Simulation summary

Formula  Space group  System  Functional  Result  experiment
NiPt2Au9  C2/m  +3% biaxial strain in the (001) plane  HSE12  mean biaxial stress (tension positive) 4.503 GPa  -
NiAu2In  P4/mmm  on the lattice of PdAu2In  DFT (PBEsol)  magnetization M 0.00 μB/atom  -
FrAgCu2TeSe  Cm  1 + 1 superlattice  r2SCAN meta-GGA  mean Se–neighbor distance (3 nearest neighbors) 2.377 Å; mean Te–neighbor distance (3 nearest neighbors) 2.531 Å  -
orthorhombic Ca2InPN4  Pmn21  -  r2SCAN meta-GGA  theoretical density 4.091 g/cc; mean nearest-neighbour distance 1.861 Å; cell parameter a 6.642 Å; cell length b 6.379 Å; length of lattice vector c 5.403 Å; average nearest-neighbor distance at the 4-coordinate Ca site 2.344 Å  -
tetragonal Mg2BeZnSe4  I-42m  -  HISS+SOC  mean atomic volume 22.7 Å³ per atom  -
orthorhombic Sn3PtO8  Immm  -  DFT (PBEsol)  directional harmonic mean hole mass ⟨1/mh*⟩⁻¹ 1.992 m_0; Hill shear modulus 84.18 GPa; Hill-averaged Young's modulus 222.3 GPa; frequency of the highest optical mode at Γ in the computed cell 752.6 1/cm; energy of mixing ΔE_mix (reference states: PtO2 and SnO2, both in space group Pnnm) 19.61 meV atom⁻¹; Poisson's ratio (Voigt–Reuss–Hill average) 0.321  -
cubic AlP  -  biaxial ε∥ = +1.5%, (111) plane  PET-OMAD-S (machine-learned potential)  lattice thermal conductivity (κxx + κyy + κzz)/3 at 300 K 81.01 W m⁻¹ K⁻¹; in-plane (⊥ c) lattice thermal conductivity at 300 K 79.71 W m⁻¹ K⁻¹; lattice thermal conductivity in the c direction at 300 K 83.60 W m⁻¹ K⁻¹; average lattice thermal conductivity of the isotopically pure crystal at 300 K 81.01 W m⁻¹ K⁻¹  unstrained AlP (sphalerite, F-43m): thermal conductivity 92 W/(m K) (300 K); unstrained AlP (zincblende, F-43m): thermal conductivity 0.9 W/(cm K)
orthorhombic In2Al3As3Bi2  Imm2  -  PET-OMat-S (machine-learned potential)  E_f -0.15 eV per atom  -